When AgRu₂V₃O₁₂ (No. 2) is calculated with r2SCAN+U, the net magnetic moment is 0.00 μB per atom.
When Mo3MnB4 (Pm) is calculated with r²SCAN, the net magnetic moment is 0.00 μB per atom.
We ran r²SCAN on IrMoO6 (P21/c) and found that its net magnetic moment is 0.00 μB per atom.
When ScGaN₂ (No. 26) is calculated with HSE, the net magnetic moment is 0.00 μB per atom.
We ran r²SCAN on Fe₇Ni₅ (No. 123) and found that its net magnetic moment is 1.92 μB per atom.
We ran r2SCAN+rVV10 on Na₂PdP (No. 63) (remark: the magnetic order is undecided) and found that its net magnetic moment is 0.08 μB per atom.
We ran r²SCAN on AcMn₂O₆ (No. 162) and found that its net magnetic moment is 0.56 μB per atom.
We ran r²SCAN on Pd₂SnAs (No. 14) and found that its net magnetic moment is 0.00 μB per atom.